Calculated properties

r2SCAN meta-GGA predicts that TbTaRu2 (Fm-3m) has a cell volume per atom of 17 Å³ per atom.